[GGA-PBEsol] BaNbRhO6 (P312, trigonal): average volume per atom = 15.1 Å3/atom
[EAM (force field)] D03 Ta3W (Fm-3m, cubic): average volume per atom = 17.3 Å3/atom